First-principles data

Q: What does RPBE//r2SCAN+rVV10 give for the reaction HfI4 → HfI3* + I* on clean Co(0001) (0.84 nm² cell) (remark: not checked against measurements)?
A: The reaction energy before product desorption, relative to the separated reactants, with the surface annealed is -1.39 eV.

Q: What does r2SCAN+rVV10//rev-vdW-DF2 give for the reaction SiClOC(CH3)(CHC(CH3)(O))* → acac* + SiCl* on Si-terminated MnP-type RhSi(011) (axes b < a < c) (acac: acetylacetonate) (remark: not checked against measurements)?
A: The energy of reaction with all species adsorbed separately is 1.04 eV.

Q: What does r2SCAN meta-GGA give for SiO2 (silicon dioxide) in P3_121 (α-quartz structure, in shear on (0001) along [-12-10], other stresses relaxed) (remark: the indices depend on the axes' setting, which may be turned 180° about c from the usual one)?
A: The lowest Christoffel eigenvalue ρv² over all propagation directions at 7% shear strain is 25.0 GPa and the lowest Christoffel eigenvalue ρv² over all propagation directions at 10.5% shear strain is 20.5 GPa.

Task: estimate the PBEsol + Boltzmann transport with electron-phonon scattering result for Li2AuSn in F-43m (remark: the same calculation in r2SCAN missed its lab check on Hall coefficients for a constant mean free path).
Answer: ordinary R_H (295 K, B → 0) 2.25 ×10⁻¹⁰ m³/C and Hall mobility limited by electron-phonon scattering at T = 295 K 23 cm² V⁻¹ s⁻¹

Q: What does DFT (PBEsol) give for C54 titanium disilicide (with a the shortest axis and c the longest) (remark: not checked against measurements)?
A: The (ρ₀λ)_a, constant mean free path is 10.8 ×10⁻¹⁶ Ω m², the b-axis ρ₀λ figure of merit in the constant-mean-free-path approximation is 12.1 ×10⁻¹⁶ Ω m², the ρλ along the c axis at constant λ is 13.8 ×10⁻¹⁶ Ω m² and the orientation-averaged ρ₀λ figure of merit in the constant-mean-free-path approximation is 12.1 ×10⁻¹⁶ Ω m².

Task: estimate the r2SCAN+SOC result for Mg2Ru5B4 in Pbam (r2SCAN structure, axes c < a < b).
Answer: average carrier speed at the Fermi level 3.49 ×10⁵ m/s

Task: estimate the transition-state theory on optB88-vdW//r2SCAN+rVV10 result for bis(ethylcyclopentadienyl)ruthenium adsorbed on a full inhibitor layer of butanethiol (bound by BuSH → C4H9S* + ½ H2; 6.1 per nm²), less one molecule per cell, on clean Cu(111) (1.48 nm² cell, gas at 10 Pa) (remark: not checked against measurements; with estimated vibrations).
Answer: log₁₀ of the equilibrium fractional surface coverage of the undissociated molecule at 250 °C, reactions excluded -5.3

Task: estimate the r2SCAN meta-GGA result for a Se_{O} center in HfO2 (hafnium dioxide) in Pca2_1 (on the 4a site with 3 Hf + 1 O neighbours at a mean 2.21 Å).
Answer: distance between Se and its nearest neighbor O in the +4 charge state 1.81 Å, magnitude of the Se displacement from its lattice site for defect charge +4 1.27 Å, distance between Se and its nearest neighbor O in the +2 charge state 1.90 Å, magnitude of the Se displacement from its lattice site for defect charge +2 0.15 Å, distance between Se and its nearest neighbor Hf in the 0 charge state 2.42 Å and magnitude of the Se displacement from its lattice site for defect charge 0 0.43 Å

Q: What does DFT (PBEsol) give for a 4-atom Ir cluster on bare α-MoO3(010) (lowest form found, unreacted with the surface) (remark: the same calculation in r2SCAN+rVV10 missed its lab check; rests on an intact structure that is metastable against reacting with the surface)?
A: The cluster binding energy per atom vs. separated adatoms on the surface (positive = bound) is 0.63 eV, the detachment energy of one atom to an isolated adatom is 0.99 eV, the formation energy per atom with respect to bulk metal is 2.66 eV, the cohesive energy per atom of the adsorbed cluster, including its bonding to the surface, vs. free atoms (positive = bound) is 5.72 eV and the dissociation energy into adsorbed 2-atom and 2-atom clusters is 0.79 eV.

Task: estimate the RPBE//rev-vdW-DF2 result for the reaction Al(CH3CH(CH2)CH3)3Br* → Al(CH3CH(CH2)CH3)2Br* + CH3CH(CH2)CH3* on Al/Sc-terminated Al3Sc(111).
Answer: E_a from the adsorbed reactant 0.39 eV

Q: What does ωB97M-V//ωB97X-D3(BJ) give for the gas-phase dissociative ionization e⁻ + ZnCl2(NHMe2) → ZnCl2 + HNMe2⁺ + 2 e⁻ (remark: not checked against measurements)?
A: The minimum energy thermochemically required for the reaction at 0 K is 9.24 eV.

Q: What does ωB97M-V/C-PCM//B3LYP-D4 give for Si-Ge bond breaking by HF(aq) in SiGe modeled as a SiH(OH)2-GeH3 cluster (3 further explicit waters, etchant at 1 mol/L, associative path) (remark: this method missed its lab check; in ωB97M-V/SMD it lies below a neighboring minimum, so is no barrier from that side)?
A: The relative Gibbs energy of the third transition state (hydrogen transfer, 25 °C, separated reactants = 0) is 30.3 kJ mol⁻¹.

Task: estimate the r2SCAN+rVV10 result for HfCl4 on the 0.5 ML threefold-O (2×1) precovered W(110) surface (coverage 0.88 per nm², intact) (remark: partly dissociated, with a bond stretched by over 18%; at best metastable, as a reacted form is lower in r2SCAN+rVV10).
Answer: closest bonding distance of adsorbate Cl to surface W 2.54 Å, closest bonding distance of adsorbate Hf to surface O 2.08 Å and largest Hf-Cl bond length change, adsorbed minus free molecule 0.415 Å

Task: estimate the PBE0-D3(BJ) result for the gas-phase reaction Hdmap → CH3CHCHN(CH3)CH3 + H2O (Hdmap: 1-dimethylamino-2-propanol) (remark: the same calculation in ωB97M-V missed its lab check on main-group barriers).
Answer: Eyring activation enthalpy at 298 K (single step) 272.9 kJ mol⁻¹ and ΔS‡(298 K, 1 bar), single step 10 J/(mol K)

Task: estimate the r2SCAN+rVV10//rev-vdW-DF2 result for OH on Cl/Mo(110) at an Cl precoverage of 5.3 atoms/nm² (1.12 nm² cell) (remark: the same calculation in rev-vdW-DF2 missed its lab check on clean surfaces).
Answer: energy of formation from H2O(g) and H2(g) -1.22 eV and shift in adsorption energy vs. the clean surface (positive if weaker) 0.34 eV

Task: estimate the B2GP-PLYP-D3(BJ)//ωB97X-D3(BJ) result for the gas-phase ion-pair formation e⁻ + Ru(PhEt)(C4H6) → Ru(PhEt)⁻ + 1,3-C4H6⁺ + e⁻ (PhEt: ethylbenzene, ligand: butadiene) (remark: not checked against measurements).
Answer: minimum energy thermochemically required for the reaction at 0 K 12.28 eV

Task: estimate the r2SCAN meta-GGA result for the bound O–vacancy pair, with the vacancy on the Ti site, in Ti5Si3 (pentatitanium trisilicide) in P6_3/mcm (the lowest of the inequivalent Ti sites, O next to 5 Ti, including the vacancy's formation, O taken from H2O with release of H2, removed Ti referred to the pure element) (remark: not checked against measurements; a site further from the vacancy may bind it more).
Answer: heat of solution without zero-point correction 0.26 eV and dissolution energy including zero-point vibrational energy 0.03 eV

Q: What does transition-state theory on ωB97M-V//r2SCAN+rVV10 give for the reaction N-H* + LaCp3 → N-La(C5H5)2* + CpH (LaCp3 = tris(cyclopentadienyl)lanthanum) on a-Si3N4 with 4.3 NH2/nm² and 4.3 NH/nm² (1.16 nm² cell, gas at 10 Pa) (remark: r2SCAN+rVV10 missed its lab check on sticking probabilities; crowded by its periodic images; its edge-sharing tetrahedra may be unusually reactive; one patch of a glass that a learned potential made; the slab has a lower form)?
A: The log10 of the net rate per site in s⁻¹ at 150 °C, ignoring competing reactions is 0.7, the log10 of the net rate per site in s⁻¹ at 250 °C, ignoring competing reactions is 3.0, the log10 of the net rate per site in s⁻¹ at 350 °C, ignoring competing reactions is 2.7 and the log10 of the net rate per site in s⁻¹ at 450 °C, ignoring competing reactions is 2.2.

Task: estimate the r2SCAN meta-GGA result for an O atom (bonded to 3 In and 1 Zn; 3.32 Å from the defect) at an O vacancy holding one H (charge +1; as H on metal; the missing O was bonded to 2 In and 2 Ga; nearest metals Ga at 1.8 Å, In at 2.1 Å, Ga at 2.3 Å, In at 2.5 Å and In at 3.6 Å) in amorphous InGaZnO4 (cooled at 270 K/ps) (remark: such values missed their lab check; a learned potential made the glass; the sign means little, as η is near 1).
Answer: nuclear quadrupole coupling constant C_Q of ¹⁷O -1.91 MHz and asymmetry η_Q of the quadrupole coupling tensor 0.95

Q: What does DFT (PBEsol) give for LaMgCu2 in P63/mmc (r2SCAN structure)?
A: The (ρ₀λ)_a, constant mean free path is 10.3 ×10⁻¹⁶ Ω m², the ρλ along the c axis at constant λ is 23.3 ×10⁻¹⁶ Ω m² and the product of bulk resistivity and electron mean free path ρ_0λ (constant λ, conductivity averaged over directions) is 12.7 ×10⁻¹⁶ Ω m².

Task: estimate the r2SCAN+rVV10 result for a parallel bilayer of SnS2 on HfS2 with its upper layer shifted 1/6 of the cell's long diagonal from AbC CaB stacking (sites lettered from the bottom, anions in capitals, strained to a common lattice, AbC AbC is at 1/3) (remark: not checked against measurements).
Answer: stacking energy relative to AbC AbC 45.82 meV per unit cell, vdW gap d_vdW (atomic plane to atomic plane) 3.410 Å and electrostatic potential of the top vacuum region relative to the bottom one 49.9 mV

Task: estimate the LAK on r2SCAN geometries result for an O atom (neighbours Zn at 1.87 Å (which has 4 O), Zn at 1.90 Å (3 O), Zn at 1.91 Å (4 O); 2.73 Å from the defect) at an O vacancy (charge +1; the missing O was bonded to 4 Zn; nearest metals Zn at 1.9 Å, Zn at 2.0 Å, Zn at 2.8 Å, Zn at 2.9 Å and Zn at 3.2 Å) in In-Ga-Zn oxide (amorphous, 1:3:6 metal atomic ratio) (remark: a learned potential made the glass; this form is never the stable one in HSE06).
Answer: s contribution to the local spin moment in the PAW sphere 0.006 electrons and p component of the local spin magnetization in the PAW sphere 0.070 electrons

Task: estimate the HISS + transition-state theory with r2SCAN prefactors result for interstitial H in amorphous In-Ga-Zn oxide (In:Ga:Zn = 10:1:1) (177-atom sample no. 6) (remark: a learned potential made the glass; the activation energy is too high, to judge by measurements).
Answer: log10 of the defect diffusion coefficient in cm²/s for charge state +1 at 100 °C -21.5, log10 of the defect diffusion coefficient in cm²/s for charge state +1 at 200 °C -16.6, log10 of the defect diffusion coefficient in cm²/s for charge state +1 at 300 °C -13.5 and log10 of the defect diffusion coefficient in cm²/s for charge state +1 at 400 °C -11.5

Q: What does r2SCAN+rVV10 give for Ti(OMe)4 adsorbed on TiN(111), with a full layer of NH in the places of the next N (coverage 1.08 per nm², intact) (remark: an idealized termination)?
A: The adsorption-induced deformation energy of the surface is 0.02 eV, the molecular deformation energy on adsorption is 0.02 eV, the interaction energy between the distorted adsorbate and distorted surface is -0.72 eV and the dispersion component of the adsorption energy from the nonlocal correlation functional is -0.48 eV.

Q: What does transition-state theory on rev-vdW-DF2//r2SCAN+rVV10 give for tetrakis(dimethylamido)titanium adsorbed on clean Ru(0001) (1.01 nm² cell) (remark: this method missed its lab check on desorption; crowded by its periodic images)?
A: The Arrhenius E_a for molecular desorption at 250 °C is 3.00 eV, the log10[k_des,mol (s⁻¹)] at 150 °C is -12.0, the log10[k_des,mol (s⁻¹)] at 250 °C is -5.1, the log10[k_des,mol (s⁻¹)] at 350 °C is -0.5 and the log10[k_des,mol (s⁻¹)] at 450 °C is 2.8.

Q: What does LAK on r2SCAN geometries give for an In atom (with a share of the trapped electrons; neighbours O at 2.25, 2.25, 2.30 and 2.39 Å; nearest metal In at 3.01 Å; 3.86 Å from the defect) at interstitial H (charge -1; as a hydroxyl; nearest metals Ga at 2.5 Å, Zn at 2.7 Å, In at 2.7 Å, Zn at 3.1 Å and In at 3.2 Å) in In-Ga-Zn oxide (amorphous, 4:1:1 metal atomic ratio) (remark: such values missed their lab check, which had only other elements; a learned potential made the glass; it may ionize in a larger cell; metals trap two of the electrons, and in HSE06 such forms are almost never as stable as charge +1)?
A: The ¹¹⁵In nuclear quadrupole coupling constant (C_Q) is 184 MHz and the asymmetry η_Q of the quadrupole coupling tensor is 0.85.

Task: estimate the a collision-limit estimate on PBE0-D3(BJ) result for the gas-phase reaction [Ge(OEt)2]2 → 2 Ge(OEt)2 (remark: not checked against measurements).
Answer: upper limit of log10 k∞ (k∞ in s⁻¹) at 200 °C 8.3, upper limit of log10 k∞ (k∞ in s⁻¹) at 300 °C 10.3 and upper limit of log10 k∞ (k∞ in s⁻¹) at 400 °C 11.7

Task: estimate the DD-RSH-CAM result for a F_{P} center in ordered InAs0.25P0.75 in P-43m (an ordered alloy).
Answer: (+2/0) charge transition level above the VBM 0.51 eV and (+2/0) charge transition level below the CBM 0.66 eV

Task: estimate the DD-RSH-CAM result for a Sr_{Al} center in AlAs (aluminium arsenide) (remark: this method missed its lab check on levels).
Answer: no-phonon line energy for electron trapping by the defect in charge state 0 1.29 eV, reorganisation energy λ for electron capture by a centre of charge 0 0.34 eV, average phonon energy ⟨ħω⟩ for electron trapping at a defect of charge 0 28 meV, classical barrier for electron capture by multiphonon emission at a center of charge 0 0.66 eV, peak emission energy E_em for electron capture at charge 0 (if radiative) 0.95 eV and PL band width W(300 K) for electron capture by the 0 state 0.33 eV

Task: estimate the HSE06 hybrid DFT result for Be migration by the vacancy mechanism in alpha-Al2O3 in R-3c (path: the lowest for long-range travel within one plane, on Al's site, paired with a vacancy of Al, charge -4) (remark: the pair may not be bound; a rival form or path lies close; not checked against measurements).
Answer: migration volume (positive if pressure raises the barrier) 5.6 Å³, dE_m/dε for in-plane biaxial strain, (001) plane (ε > 0 in tension) -72 meV/%, lowest (signed) strain coefficient of the migration energy among orientations, under uniaxial tension along [100] -60 meV/% and highest change in migration barrier per unit tensile strain over all orientations, uniaxial stress along [100] 35 meV/%

Q: What does HSE06 hybrid DFT give for a S_{Si} center in 4H-carborundum (in its lowest form at each charge) (remark: the same atoms are lower as another defect; it may have changed its form; a charge isn't stable at this strain; not checked against measurements)?
A: The ε(+1/0) − E_VBM at -2% biaxial (001) strain is 2.141 eV.

Task: estimate the DD-RSH-CAM result for As on Mg's site in MgO in Fm-3m.
Answer: highest stable charge q 3 e and lowest stable charge state -3 e